compound, space group, theory, result
ScRuZn4, F-43m, DFT-r2SCAN, plasma frequency 2.61 eV; rms electron group velocity at E_F 2.37 ×10⁵ m/s; ρ_0 × λ 22.0 ×10⁻¹⁶ Ω m²
Mg3Pd3Ga2, "Cmcm, No. 63", DFT-r2SCAN, plasma frequency 5.38 eV; rms electron group velocity at E_F 7.80 ×10⁵ m/s; ρ_0 × λ 14.1 ×10⁻¹⁶ Ω m²; lowest Drude plasma frequency 4.40 eV; max. plasma freq. 6.35 eV; resistivity × MFP along the best axis 10.3 ×10⁻¹⁶ Ω m²
Y2Rh3In, "P-3m1, No. 164", DFT-r2SCAN, plasma frequency 2.94 eV; rms electron group velocity at E_F 4.38 ×10⁵ m/s; ρ_0 × λ 27.5 ×10⁻¹⁶ Ω m²; lowest Drude plasma frequency 2.86 eV; max. plasma freq. 2.98 eV; resistivity × MFP along the best axis 26.7 ×10⁻¹⁶ Ω m²
MnGa, "C2/m, No. 12", DFT-r2SCAN, plasma frequency 3.07 eV; rms electron group velocity at E_F 3.65 ×10⁵ m/s; ρ_0 × λ 21.8 ×10⁻¹⁶ Ω m²; lowest Drude plasma frequency 2.42 eV; max. plasma freq. 3.89 eV; resistivity × MFP along the best axis 15.0 ×10⁻¹⁶ Ω m²
Ba3Ir4Ge4, "I-43m, No. 217", DFT-r2SCAN, plasma frequency 2.72 eV; rms electron group velocity at E_F 3.41 ×10⁵ m/s; ρ_0 × λ 24.1 ×10⁻¹⁶ Ω m²
HfNTe, "Pmmn, No. 59", r2SCAN+rVV10, plasma frequency 4.66 eV; rms electron group velocity at E_F 8.40 ×10⁵ m/s; ρ_0 × λ 21.4 ×10⁻¹⁶ Ω m²; lowest Drude plasma frequency 0.32 eV; max. plasma freq. 7.06 eV; resistivity × MFP along the best axis 11.2 ×10⁻¹⁶ Ω m²
Fe6RhPt, "P4/mmm, No. 123", DFT-r2SCAN, plasma frequency 5.51 eV; rms electron group velocity at E_F 5.31 ×10⁵ m/s; ρ_0 × λ 11.5 ×10⁻¹⁶ Ω m²; lowest Drude plasma frequency 5.42 eV; max. plasma freq. 5.68 eV; resistivity × MFP along the best axis 9.39 ×10⁻¹⁶ Ω m²
Ag4In3Sn2, "C2/m, No. 12", DFT-r2SCAN, plasma frequency 6.25 eV; rms electron group velocity at E_F 9.96 ×10⁵ m/s; ρ_0 × λ 13.2 ×10⁻¹⁶ Ω m²; lowest Drude plasma frequency 5.53 eV; max. plasma freq. 6.70 eV; resistivity × MFP along the best axis 11.4 ×10⁻¹⁶ Ω m²
MgPt9In2, "P4/mmm, No. 123", DFT-r2SCAN, plasma frequency 4.66 eV; rms electron group velocity at E_F 4.14 ×10⁵ m/s; ρ_0 × λ 10.5 ×10⁻¹⁶ Ω m²; lowest Drude plasma frequency 3.86 eV; max. plasma freq. 5.01 eV; resistivity × MFP along the best axis 8.93 ×10⁻¹⁶ Ω m²
UPdGa, "P-62m, No. 189", DFT-r2SCAN, plasma frequency 1.43 eV; rms electron group velocity at E_F 1.22 ×10⁵ m/s; ρ_0 × λ 34.2 ×10⁻¹⁶ Ω m²; lowest Drude plasma frequency 1.38 eV; max. plasma freq. 1.46 eV; resistivity × MFP along the best axis 34.2 ×10⁻¹⁶ Ω m²
Ba4Al3Si, "Pmm2, No. 25", DFT-r2SCAN, plasma frequency 0.83 eV; rms electron group velocity at E_F 1.73 ×10⁵ m/s; ρ_0 × λ 141 ×10⁻¹⁶ Ω m²; lowest Drude plasma frequency 0.65 eV; max. plasma freq. 1.10 eV; resistivity × MFP along the best axis 93.0 ×10⁻¹⁶ Ω m²
La2ZrTiIr2, "Ibam, No. 72", DFT-r2SCAN, plasma frequency 3.28 eV; rms electron group velocity at E_F 3.00 ×10⁵ m/s; ρ_0 × λ 15.0 ×10⁻¹⁶ Ω m²; lowest Drude plasma frequency 2.95 eV; max. plasma freq. 3.47 eV; resistivity × MFP along the best axis 13.4 ×10⁻¹⁶ Ω m²
Hf6Ga2B, P-62m, DFT-r2SCAN, plasma frequency 3.35 eV; rms electron group velocity at E_F 3.33 ×10⁵ m/s; ρ_0 × λ 15.6 ×10⁻¹⁶ Ω m²; lowest Drude plasma frequency 1.86 eV; max. plasma freq. 5.18 eV; resistivity × MFP along the best axis 6.94 ×10⁻¹⁶ Ω m²
Zr2Te3, "C2/m, No. 12", r2SCAN+rVV10, plasma frequency 1.50 eV; rms electron group velocity at E_F 2.28 ×10⁵ m/s; ρ_0 × λ 54.3 ×10⁻¹⁶ Ω m²; lowest Drude plasma frequency 1.12 eV; max. plasma freq. 1.72 eV; resistivity × MFP along the best axis 42.4 ×10⁻¹⁶ Ω m²
Y2PtCu3Ga4, "P-4m2, No. 115", DFT-r2SCAN, plasma frequency 5.26 eV; rms electron group velocity at E_F 6.25 ×10⁵ m/s; ρ_0 × λ 11.5 ×10⁻¹⁶ Ω m²; lowest Drude plasma frequency 4.16 eV; max. plasma freq. 5.74 eV; resistivity × MFP along the best axis 9.66 ×10⁻¹⁶ Ω m²
ZnZr4S8, "R-3m, No. 166", DFT-r2SCAN, plasma frequency 2.59 eV; rms electron group velocity at E_F 3.42 ×10⁵ m/s; ρ_0 × λ 26.9 ×10⁻¹⁶ Ω m²; lowest Drude plasma frequency 1.97 eV; max. plasma freq. 2.85 eV; resistivity × MFP along the best axis 22.7 ×10⁻¹⁶ Ω m²
Sr5Mg2, C2/c, DFT-r2SCAN, plasma frequency 1.22 eV; rms electron group velocity at E_F 1.91 ×10⁵ m/s; ρ_0 × λ 69.6 ×10⁻¹⁶ Ω m²; lowest Drude plasma frequency 0.97 eV; max. plasma freq. 1.35 eV; resistivity × MFP along the best axis 58.0 ×10⁻¹⁶ Ω m²
NbSiP, "I4/mmm, No. 139", DFT-r2SCAN, plasma frequency 3.64 eV; rms electron group velocity at E_F 4.51 ×10⁵ m/s; ρ_0 × λ 18.6 ×10⁻¹⁶ Ω m²; lowest Drude plasma frequency 3.35 eV; max. plasma freq. 3.78 eV; resistivity × MFP along the best axis 18.5 ×10⁻¹⁶ Ω m²
Ca3Sn, "P63/mmc, No. 194", DFT-r2SCAN, plasma frequency 2.13 eV; rms electron group velocity at E_F 4.43 ×10⁵ m/s; ρ_0 × λ 48.6 ×10⁻¹⁶ Ω m²; lowest Drude plasma frequency 1.98 eV; max. plasma freq. 2.40 eV; resistivity × MFP along the best axis 36.8 ×10⁻¹⁶ Ω m²
Hf4Zn2In5, "P2/m, No. 10", DFT-r2SCAN, plasma frequency 2.46 eV; rms electron group velocity at E_F 4.24 ×10⁵ m/s; ρ_0 × λ 37.1 ×10⁻¹⁶ Ω m²; lowest Drude plasma frequency 1.79 eV; max. plasma freq. 3.05 eV; resistivity × MFP along the best axis 25.5 ×10⁻¹⁶ Ω m²
NiIrZn2, "P4/mmm, No. 123", DFT-r2SCAN, plasma frequency 5.58 eV; rms electron group velocity at E_F 7.32 ×10⁵ m/s; ρ_0 × λ 12.4 ×10⁻¹⁶ Ω m²; lowest Drude plasma frequency 5.07 eV; max. plasma freq. 5.82 eV; resistivity × MFP along the best axis 11.3 ×10⁻¹⁶ Ω m²
Sr2CuRhO6, "I4/m, No. 87", DFT-r2SCAN, plasma frequency 1.99 eV; rms electron group velocity at E_F 3.06 ×10⁵ m/s; ρ_0 × λ 43.6 ×10⁻¹⁶ Ω m²; lowest Drude plasma frequency 1.70 eV; max. plasma freq. 2.47 eV; resistivity × MFP along the best axis 33.6 ×10⁻¹⁶ Ω m²
ordered Mg1.5Zn0.5Ag, "P4/mmm, No. 123", DFT-r2SCAN, plasma frequency 7.69 eV; rms electron group velocity at E_F 12.2 ×10⁵ m/s; ρ_0 × λ 10.6 ×10⁻¹⁶ Ω m²; lowest Drude plasma frequency 7.30 eV; max. plasma freq. 7.87 eV; resistivity × MFP along the best axis 10.1 ×10⁻¹⁶ Ω m²
Sc2ZnSn, "P4/mmm, No. 123", DFT-r2SCAN, plasma frequency 3.96 eV; rms electron group velocity at E_F 4.59 ×10⁵ m/s; ρ_0 × λ 17.0 ×10⁻¹⁶ Ω m²; lowest Drude plasma frequency 3.53 eV; max. plasma freq. 4.16 eV; resistivity × MFP along the best axis 15.6 ×10⁻¹⁶ Ω m²